Task: estimate the HSE06 result for AgGa2PSe2 (I-4m2).
Answer: unit cell dimension a 3.921 angstrom, lattice parameter c 18.29 angstrom, crystallographic density D_x 5.154 g/cm^3, average nearest-neighbor distance 2.441 angstrom, shortest P–X distance (X in the first shell) 2.374 angstrom and longest P–neighbour distance in the first coordination sphere 2.374 angstrom

Task: estimate the PET-OMat-S (machine-learned potential) result for GaNaS2 (I-42d, #122) (same cell size and shape as AgGaS2).
Answer: isotropic shear modulus μ (Hill approximation) 6.35 GPa, Young's modulus E in the Hill approximation 18.39 GPa, elastic modulus C11 75.94 GPa, elastic modulus C12 56.56 GPa, elastic modulus C13 54.93 GPa and elastic modulus C33 61.35 GPa

Q: What does r²SCAN give for WMnPbO6 (P312, #149) (udud magnetic order)?
A: The maximum spin magnetic moment on a single atom is 2.813 μB and the E − E(FM start) is -0.929 meV per Mn atom.

Q: What does r²SCAN+SOC give for ZnBaSb2 (P4/nmm, #129) (under biaxial strain of +2.4% in the (001) plane)?
A: The E(ε) − E(0) is 9.130 meV/atom and the mean in-plane stress (negative in compression) is 1.951 GPa.

Task: estimate the PBEsol result for NbTaCuSb3 (I212121, #24).
Answer: mean atomic volume 19.3 Å³/atom

Task: estimate the PBEsol result for IrCaNaH6 (P4/nmm, #129).
Answer: static dielectric constant 8.6

Task: estimate the HISS result for InCoSc2 (P4/mmm, #123).
Answer: calculated band gap 0.00 eV

Task: estimate the r²SCAN result for AlNi4Ca4 (C2/m, #12) (under biaxial strain of -0.75% in the (010) plane).
Answer: longest Ni–neighbour distance in the first coordination sphere 2.594 angstrom and strain along the (010) plane normal 0.494 %

Q: What does r²SCAN give for W3ZrO8 (Cm, #8)?
A: The calculated band gap is 0.00 eV.

Q: What does PET-OMat-S (machine-learned potential) give for IrPtNi2Al4 (R-3m)?
A: The lowest zone-centre optic mode frequency (negative when imaginary) is 57.95 cm^-1.

Task: estimate the PBEsol result for NbFe2Ni5 (I4/mmm) (on the lattice of CrFe2Ni5).
Answer: electronic density of states near the Fermi level (within about 0.2 eV) 0.870 states/eV per atom, spin polarization around the Fermi energy -61.54 %, isotropic shear modulus μ (Hill approximation) 111.1 GPa, Young's modulus E in the Hill approximation 294.4 GPa, elastic modulus C11 455.6 GPa and elastic modulus C12 136.9 GPa

Q: What does r²SCAN give for Ni2GeS4 (Fd-3m) (-3% biaxial strain in the (001) plane)?
A: The electronic density of states near the Fermi level (within about 0.4 eV) is 0.662 states/eV per atom and the mean in-plane stress (negative in compression) is -0.447 GPa.

Task: estimate the LDA result for Al3InSTe5 (Cm, #8) (pressurized to 1.5 GPa) (remark: doubtful).
Answer: effective mass of electrons 0.23 m_e

Q: What does MGGAC give for Ga2AuRh4Fe (P4/mmm, #123) (same cell size and shape as FeRh4CuGa2)?
A: The electronic density of states near the Fermi level (within about 0.2 eV) is 0.454 states/eV per atom, the spin polarization around the Fermi energy is -58.29 % and the maximum spin magnetic moment on a single atom is 3.410 μB.

Task: estimate the PBEsol result for Co7AuIn4 (P-6m2).
Answer: formation energy from the elements 0.30 eV per atom

Task: estimate the r²SCAN0 result for Sn2SSe3 (Cm, #8) (ordered, space group Cm, 50% unlike pairs).
Answer: calculated band gap 3.29 eV

Q: What does PET-MAD-S 1.6+D3(BJ) (machine-learned potential) give for PbSbSe2I (C2/m, #12)?
A: The mean atomic volume is 32.6 Å³/atom.

Q: What does Stillinger-Weber (force field) give for Zn2CdHg2Se2Te3 (P1) (Cm order with 54% unlike pairs)?
A: The mean atomic volume is 29.2 Å³/atom.

Q: What does LDA give for chlorine (Pbca, #61) (remark: doubtful: it relaxed to a cell whose proportions differ from the given one's by over 8%)?
A: The hole eff. mass (directional harmonic avg.) is 1.885 m_e.

Task: estimate the HSE06 result for Sn2Ge3SSe4 (R3m, #160).
Answer: formation energy from the elements -0.25 eV per atom

Q: What does PBEsol give for NiVSi (P63/mmc, #194) (remark: without LO-TO splitting)?
A: The highest Γ-point phonon frequency is 410 cm^-1.

Q: What does MS2 give for Cr2Ru5Rh5 (Pmmm)?
A: The electronic density of states near the Fermi level (within about 0.4 eV) is 1.093 states/eV per atom.

Task: estimate the HSE06 result for PtZrSe2Te2 (P-3m1, #164) (remark: doubtful: it includes the strain energy of another functional's geometry).
Answer: formation energy from the elements -0.75 eV per atom

Task: estimate the SevenNet-0 (machine-learned potential) result for LaGeTaO6 (P42nm, #102).
Answer: mean atomic volume 12.9 Å³/atom